Simulation summary

r²SCAN+rVV10 predicts that WS2 [P63/mmc] (2H polytype, in shear on (0001) along [1-100], other stresses relaxed) has a Cauchy shear stress at 5.7% shear strain of 0.59 GPa, a Cauchy shear stress at 6.1% shear strain of 0.56 GPa and a Cauchy shear stress at 7% shear strain of 0.45 GPa. RPBE gives BeTe [F$\bar{4}$3m] (in shear on (111) along [1-10], other stresses relaxed) a Cauchy shear stress at 21% shear strain of 5.78 GPa, a Cauchy shear stress at 24.5% shear strain of 6.32 GPa, a Cauchy shear stress at 28% shear strain of 6.74 GPa, a Cauchy shear stress at 31.5% shear strain of 7.05 GPa, a Cauchy shear stress at 35% shear strain of 7.24 GPa and a Cauchy shear stress at 36.8% shear strain of 7.27 GPa. DFT-r2SCAN gives Au [Fm-3m] (in shear on (111) along [1-10], other stresses relaxed) (remark: so low a stress is rough, and there may be a later peak) a Cauchy shear stress at 1.4% shear strain of 0.17 GPa, a Cauchy shear stress at 3.5% shear strain of 0.42 GPa, a Cauchy shear stress at 5.2% shear strain of 0.56 GPa, a Cauchy shear stress at 6.1% shear strain of 0.60 GPa, a Cauchy shear stress at 7% shear strain of 0.63 GPa and a Cauchy shear stress at 8.3% shear strain of 0.64 GPa. DFT-PBEsol predicts that CuZn [Pm$\bar{3}$m] (in shear on (112) along [-1-11], other stresses relaxed) (remark: so low a stress is rough, and there may be a later peak) has a Cauchy shear stress at 10.5% shear strain of 0.11 GPa. DFT-PBEsol predicts that ZrO2 [P21/c] (baddeleyite structure, axes a < b < c, β = 99°, in shear on (011) along [100], other stresses relaxed) has a Cauchy shear stress at 1.4% shear strain of 1.31 GPa, a Cauchy shear stress at 3.5% shear strain of 3.21 GPa, a Cauchy shear stress at 7% shear strain of 6.19 GPa, a Cauchy shear stress at 10.5% shear strain of 8.96 GPa, a Cauchy shear stress at 12.2% shear strain of 10.2 GPa and a Cauchy shear stress at 14% shear strain of 11.5 GPa. RPBE predicts that NaCl [Fm$\bar{3}$m] (in shear on (111) along [11-2], other stresses relaxed) has a Cauchy shear stress at 1.4% shear strain of 0.18 GPa, a Cauchy shear stress at 3.5% shear strain of 0.44 GPa, a Cauchy shear stress at 7% shear strain of 0.89 GPa, a Cauchy shear stress at 10.5% shear strain of 1.31 GPa, a Cauchy shear stress at 14% shear strain of 1.71 GPa and a Cauchy shear stress at 17.5% shear strain of 2.07 GPa. DFT-PBEsol gives NiGe [Pnma] (MnP-type structure, axes b < a < c, in shear on (010) along [100], other stresses relaxed) a Cauchy shear stress at 21% shear strain of 2.75 GPa. DFT-r2SCAN predicts that VAl$_{3}$ [I4/mmm] (D022 structure, in shear on (001) along [010], other stresses relaxed) has a Cauchy shear stress at 21% shear strain of 18.7 GPa. RPBE predicts that Fe [Im$\bar{3}$m] (in shear on (110) along [001], other stresses relaxed) (remark: functionals differ widely for this metal; past the first instability in PBEsol) has a Cauchy shear stress at 24.5% shear strain of 15.4 GPa, a Cauchy shear stress at 28% shear strain of 15.6 GPa and a Cauchy shear stress at 31.5% shear strain of 15.2 GPa. DFT-PBEsol gives Pt$_{2}$Si [I4/mmm] (in shear on (010) along [100], other stresses relaxed) a Cauchy shear stress at 1.4% shear strain of 2.37 GPa, a Cauchy shear stress at 2.4% shear strain of 4.15 GPa, a Cauchy shear stress at 3% shear strain of 5.05 GPa, a Cauchy shear stress at 3.5% shear strain of 5.90 GPa and a Cauchy shear stress at 3.9% shear strain of 6.49 GPa. rev-vdW-DF2 predicts that MoS$_{2}$ [P6$_{3}$/mmc] (2H polytype, in shear on (0001) along [1-100], other stresses relaxed) has a Cauchy shear stress at 1.4% shear strain of 0.22 GPa, a Cauchy shear stress at 2.4% shear strain of 0.38 GPa, a Cauchy shear stress at 3% shear strain of 0.44 GPa, a Cauchy shear stress at 3.5% shear strain of 0.50 GPa, a Cauchy shear stress at 4.4% shear strain of 0.55 GPa and a Cauchy shear stress at 5.2% shear strain of 0.59 GPa.